Crystal  System  Method  Shortest bond from adsorbate O to surface Cu [Å]
OH adsorbed on bare Cu(100)  coverage 0.99 per nm², intact  vdW-DF2  2.25